With DFT-LDA, we obtain for orthorhombic Ag₂CuIn [Pmmm] (remark: doubtful: it includes the strain energy of another functional's geometry) a formation energy of 0.01 eV/atom.

Calculations on tetragonal Ta₄CoSi [I422] (+1.6% uniaxial strain parallel to [110]) with WC yield a density of states within about 0.2 eV of the Fermi level of 0.921 states/eV per atom.

As measured, unstrained Sb2S3 (Pnma) has a smallest direct gap of 1.72 eV (single crystal, direct, optical absorption). With HSE06+D3, we obtain for orthorhombic Sb₂S₃ (uniaxially strained by +2% along [001], zero transverse strain) a theoretical smallest direct gap of 2.021 eV, an energy relative to the unstrained cell of 1.078 meV/atom and a uniaxial stress, positive in tension of 0.704 GPa.

With SCAN, we obtain for cubic NiIr₇ [Fm3̄m] a magnetic moment of 0.31 μB/atom.

Calculations on cubic ZrMnCoGe [F4̄3m] ((001)-plane biaxial strain: +3%, cell clamped out of plane) with GGA-PBEsol yield an energy relative to the unstrained cell of 31.96 meV/atom and a mean in-plane stress, positive in tension of 11.99 GPa.

Calculations on TiCuGe [P4/nmm] (on the lattice of ZrCuGe) with GGA-PBEsol yield a resistivity at 300 K of 25.0 μΩ cm.

Calculations on rhombohedral KRhF₆ [R3̄] with GAM yield a volume of 15.4 Å³/atom.

With HSEsol, we obtain for tetragonal Nb₃Mo [P4/mmm] a density of states within about 0.4 eV of the Fermi level of 0.961 states/eV per atom.

Calculations on orthorhombic Ta₃Ir₂NiZnAl₂ [Amm2] with GGA-PBEsol yield a lowest optical phonon at the zone centre (negative if imaginary) of 98.44 cm⁻¹ and an electrons' mean free path at 300 K of 4.982 nm.

With r²SCAN+rVV10, we obtain for monoclinic PdSiS₃ [C2/m] (-0.75% uniaxial strain parallel to [010]) an energy relative to the unstrained cell of 0.536 meV/atom and a uniaxial stress, positive in tension of -1.104 GPa.

Calculations on trigonal Ru₂NiAl₃ [P3̄m1] with DFT-LDA yield a lowest optical phonon at the zone centre (negative if imaginary) of 189.0 cm⁻¹.

Calculations on tetragonal RbCuC₂ [P4/mmm] with HISS+SOC yield a theoretical band gap of 3.47 eV.

With DFT-LDA, we obtain for rhombohedral MgAl₂SnO₆ [R3] (+1.5% (0001) biaxial strain) a volume of 9.7 Å³/atom.

Calculations on tetragonal Ni₅BiTe₂ [I4/mmm] with r²SCAN+rVV10 yield a lowest optical phonon at the zone centre (negative if imaginary) of 59.79 cm⁻¹.

Calculations on hexagonal BaZnGe [P6₃/mmc] with rMGGAC yield a density of states within about 0.2 eV of the Fermi level of 0.170 states/eV per atom.

With HSE03, we obtain for cubic ZnPd₂Cu [Fm3̄m] a lowest optical phonon at the zone centre (negative if imaginary) of 153.4 cm⁻¹.

With MACE-MPA-0 (machine-learned potential), we obtain for tetragonal K₂BaPtO₄ [I4̄m2] a lowest optical phonon at the zone centre (negative if imaginary) of 53.67 cm⁻¹.

Calculations on orthorhombic Y₂Mn₄Sn₃Si [Amm2] with r²SCAN (remark: not the ground state) yield a density of 6.125 g/cm³, a mean distance to the nearest neighbour of 2.696 Å, a lattice constant a of 6.057 Å, a lattice constant b of 6.019 Å, a lattice constant c of 11.63 Å and a mean distance from Sn to its 5 nearest neighbours of 2.707 Å.

Calculations on hexagonal Cd₂LaZn₃ [P6/mmm] with r²SCAN-L yield a formation energy of -0.22 eV/atom.

With optPBE-vdW, we obtain for orthorhombic Fe₃Se [Cmcm] (remark: doubtful: it relaxed to a cell whose proportions differ from the given one's by over 8%) a density of states within about 0.2 eV of the Fermi level of 0.988 states/eV per atom, a spin polarisation near the Fermi level of -41.15 % and a largest spin moment on one atom of 2.697 μB.

With DFT-LDA, we obtain for MgTi3N [Pm-3m] a volume of 13.9 Å³/atom.

With GGA-PBEsol, we obtain for monoclinic ScTaO₄ [P2₁/c] (remark: without LO-TO splitting) a highest zone-center phonon of 851 cm-1.

With DFT-LDA, we obtain for tetragonal SrAl₂Te₄ [P4/nbm] (-2% (110) biaxial strain) an energy relative to the unstrained cell of 6.568 meV/atom and a mean in-plane stress, positive in tension of -1.607 GPa.

Calculations on trigonal MgZn₂O₃ [P3m1] with PET-OMAD-S (machine-learned potential) yield a volume of 11.8 Å³/atom.